Calculated properties

Q: What does PBE0-D3(BJ) give for gaseous SiH3(OMe)?
A: The permanent dipole moment is 1.08 D, the orbital energy of the HOMO is -8.21 eV, the theoretical ε_LUMO − ε_HOMO is 8.01 eV, the ZPVE is 175.9 kJ mol⁻¹, the standard-state entropy at 298 K is 297 J/(mol K) and the harmonic ν̃ of the most intense IR band is 2197 cm-1.

Q: What does ωB97M-V/SMD//B3LYP-D4 give for the aqueous Si-Si bond oxidation reaction Si(SiH₃)F₂-SiH₃ + HOCl (cluster model of silicon) (explicit solvation by 3 extra waters, 1 molar etchant, oxidation in more than one elementary step) (remark: this method missed its lab check; in ωB97M-V/SMD it lies below a neighboring minimum, so is no barrier from that side)?
A: The ΔG‡(TS1) vs. separated reactants (Si–O formation + H transfer, 25 °C) is 28.3 kJ mol⁻¹.

Task: estimate the HSE06-D3(BJ)//r2SCAN+rVV10 result for the reaction SnCl3* → SnCl2* + Cl* (decomposition of an adsorbed fragment; the group's Cl moves to a surface Si atom that is three or more bonds from its site, and its Sn atom bonds to a surface Si atom that is three or more bonds from its site) at the two atoms of one dimer (Si-SnCl3 and Si-Cl) on clean Si(001)-(2×1) apart from the reaction site (2.36 nm² slab cell) (remark: r2SCAN+rVV10 missed its lab check on barriers; a higher saddle may lie on the way; the saddle covers only a later part of the step; the surface rearranged as it relaxed).
Answer: energy barrier measured from the start of the path 0.11 eV, reverse reaction barrier -0.07 eV and max(E_j − E_i) over all states i and later states j of the reaction path 0.20 eV

Q: What does rev-vdW-DF2//r2SCAN+rVV10 give for the reaction BH2* + H* → BH* + H2(g) (elimination from an adsorbed fragment; the group's H leaves with the other site's H) at the two atoms of one dimer (Ge-BH2 and Ge-H) on otherwise H-terminated Si(001)-(2×1) (2.36 nm² slab cell) (remark: not checked against measurements; other bonds change too; the surface rearranged as it relaxed)?
A: The desorption energy E_des (gaseous product) is 0.03 eV.

Task: estimate the r2SCAN+rVV10 result for a single W adatom on Pd(1 ML, pseudomorphic)/Mo(110) (remark: this method missed its lab check on metal adatoms; the adatom is metastable, as it's lower once it enters or rearranges the surface; the added element's arrangement is assumed).
Answer: ΔE_ads from the free atom (negative = exothermic) -4.092 eV

Q: What does r2SCAN+rVV10 give for an adatom of Au on the S face on free-standing monolayer WSSe (Janus 2H) (remark: such values missed their lab check)?
A: The (+/0) thermodynamic transition level above the valence band edge is 0.39 eV, the (+/0) thermodynamic transition level below the conduction band edge is 1.46 eV, the CTL (+1/0) w.r.t. vacuum is -5.28 eV, the (0/-) thermodynamic transition level above the valence band edge is 1.90 eV, the (0/-) thermodynamic transition level below the conduction band edge is -0.05 eV and the CTL (0/-1) w.r.t. vacuum is -3.76 eV.

Q: What does r2SCAN ΔSCF on r2SCAN+rVV10 geometries give for an O atom (bonded to C, and to Si and Ti of the surface) of intact adsorbed acetic acid on bare C54-TiSi2(001) (coverage 0.64 per nm²) (remark: its lab check passed, but had no case like this; the thin slab distorts; the surface is metastable, as it has a lower form)?
A: The oxygen 1s electron binding energy below the Fermi level after calibration against a single experimental peak is 532.08 eV.

Q: What does RPA@PBEsol//r2SCAN+rVV10 give for EtSH adsorbed on bare monoclinic HfO2(001) (coverage 0.95 per nm², intact) (remark: not checked against measurements; the surface is metastable, as it has a lower form; at best metastable, as a reacted form is lower in r2SCAN+rVV10)?
A: The adsorption energy (negative if bound) is -1.08 eV.

Q: What does r2SCAN+rVV10 give for wurtzite ZnO doped with 66.7% Mg on the cation sites ((0001) monodomain film, in-plane biaxial strain +1%, a single quasi-random Mg₃₂Zn₁₆O₄₈ configuration) (remark: this method missed its lab check)?
A: The piezoelectric strain coefficient d33,f of a clamped thin film, normal to the film plane is 14.36 pm/V.

Q: What does HSE06 on r2SCAN geometries give for a Ga atom (bonded to 5 O; 3.32 Å from the defect) at interstitial H (charge -1; as H on metal; nearest metals Zn at 1.7 Å, Zn at 1.8 Å, In at 2.1 Å, In at 3.1 Å and In at 3.3 Å) in amorphous In-Ga-Zn-O (In:Ga:Zn = 2:1:1) (remark: such values missed their lab check; a learned potential made the glass; usually not the lowest form at this charge)?
A: The ⁷¹Ga QCC (C_Q) is 11.1 MHz.

Q: What does HSE06 on r2SCAN geometries give for Sn substituting for Si at the (0001) single Shockley-type stacking fault, (4,2) in Zhdanov notation, in CSi (P6₃mc) (polytype 6H, Zhdanov numbers along the outward normal of the Si face, net charge 0) (remark: not checked against measurements)?
A: The E_seg at the site nearest the fault plane, negative for binding is 0.043 eV and the minimum segregation energy among sites near the fault, negative if attractive is 0.000 eV.

Task: estimate the a mean-field microkinetic model on rev-vdW-DF2 (worse than guessing on published processes) result for thermal ALD of Ru on Ru(0001) from Ru(tmm)(CO)3, then CH3CH(CH3)OH (doses: 10 Pa for 2 s then 100 Pa for 10 s, with 5 s purges, tmm: trimethylenemethane) (remark: this model missed its lab check; the model has no sink for the precursor's carbon, so any that stays limits growth; no growth of Ru, with solid C favoured; that may be false, as this functional puts deposition too far uphill; not yet steady).
Answer: net per-cycle Ru growth at 300 °C 0.040 atoms/nm²

Q: What does r2SCAN meta-GGA give for an O atom (bonded to 3 Zn at 1.88 to 1.99 Å) in amorphous In-Ga-Zn-O (In:Ga:Zn = 1:1:4) (defect-free, melt-quenched sample 4) (remark: such values missed their lab check; a learned potential made the glass)?
A: The C_Q (e²qQ/h) of ¹⁷O is 4.16 MHz and the η (EFG) is 0.25.

Q: What does r2SCAN+rVV10 give for an interstitial Pt atom in α-GeTe?
A: The shortest Pt–Ge separation, defect charge 0 is 2.46 Å.

Q: What does ωB97M-V//ωB97X-D3(BJ) give for gaseous Fe(CO)3(PH3)⁻ (anion of: tricarbonyl(phosphine)iron)?
A: The ground-state multiplicity is 2.

Task: estimate the r2SCAN+rVV10//rev-vdW-DF2 result for the SiCl₂N(CH₃)₂* → N(CH₃)₂* + SiCl₂* reaction on nickel-terminated δ-Ni₂Si(100) (axes b < a < c) (remark: not checked against measurements).
Answer: reaction energy with each species adsorbed separately 0.28 eV